First-principles data

| Crystal | System | Theory | Remark | Bader charge on that O atom [e] |
|---|---|---|---|---|
| oxygen interstitial (O_i) in a-InGaZnO4 quenched at a rate of 270 K/ps | charge -1, with O bonded to Zn at 1.94 Å, Zn at 2.02 Å, In at 2.19 Å, Zn at 2.21 Å | r2SCAN meta-GGA | a learned potential made the glass | -1.10 |